[PBEsol] RbK3SeS4 in R3m, no. 160 (remark: doubtful: it includes the strain energy of another functional's geometry): mixing energy relative to Rb4SeS4 and K4SeS4 in the P-43m structure = 2.484 meV/atom